Simulation summary

Li2FeP2S6 [P312]; GGA-PBE; volume 19.2 Å3/atom
MgY4ScIr2 [R-3m]; GGA-PBEsol; near-Fermi-level density of states (DOS, window half-width ≈ 0.2 eV) 0.810 states/eV per atom
NaLiNb<sub>2</sub>O<sub>6</sub> [#146], +2% (11-20) biaxial strain; GGA-PBEsol; energy relative to the unstrained structure 5.389 meV/atom; mean in-plane normal stress in the tension-positive convention 3.799 GPa
AlNb<sub>3</sub> [#225], with the lattice vectors of AlW<sub>3</sub>; GGA-PBEsol; mean nearest-neighbour (NN) spacing 2.713 Å; average of the 8 shortest interatomic distances from the Nb site 2.713 Å
defect chalcopyrite ZnIn<sub>2</sub>Te<sub>4</sub>, +1% (001) biaxial strain, out-of-plane dimension fixed; HSE06@PBE; calculated E<sub>g</sub> (direct) 1.638 eV [expt.: unstrained ZnIn2Te4 (I-4): smallest direct gap 1.87 eV (reflectivity)]
TaSiGe<sub>2</sub> [#160]; GGA-PBE; enthalpy of formation 0.63 eV atom⁻¹
Ni<sub>6</sub>Si<sub>2</sub>Ge [#174], P = 10 GPa; SevenNet-l3i5 (machine-learned potential); volume 10.9 Å3/atom
La4Zr3O12 [R-3], +1.6% biaxial strain in the (10-10) plane; GGA-PBE; volume 14.3 Å3/atom
Mo<sub>3</sub>WSe<sub>8</sub> [#44], +1.2% (010) biaxial strain; PET-OMat-S+D3(BJ) (machine-learned potential); volume 20.2 Å3/atom
Mg<sub>6</sub>SeTe<sub>5</sub> [#164]; GGA-PBEsol; reciprocal of the direction-averaged inverse hole effective mass 0.345 m_0
TiNbN<sub>2</sub> [#123], -1.5% (001) biaxial strain; GGA-PBE; ε<sub>⊥</sub> (normal to the (001) plane) 0.781 %
LaPdIn [#189]; GGA-PBE; incompressibility 73 GPa
cubic SrTiO<sub>3</sub> [#221]; AM05; calculated bandgap 1.81 eV [expt.: band gap 3.2 eV (bulk)]
In<sub>2</sub>O<sub>3</sub> [#60], uniaxial strain ∥ [001]: -2.4%; GGA-PBEsol; maximum first-shell In–neighbour separation r<sub>max</sub> 2.318 Å; mean ε<sub>trans</sub> 0.790 %
Al<sub>2</sub>SbBi [#6]; GGA-PBE (remark: doubtful: it includes the strain energy of another functional's geometry); energy relative to the Pm ordering with 44% unlike pairs -0.117 meV/atom
fluorite-type CoSi<sub>2</sub> [#225], P = 15 GPa; PET-OMat-S (machine-learned potential) (remark: without LO-TO splitting); top zone-centre optical mode 381 cm⁻¹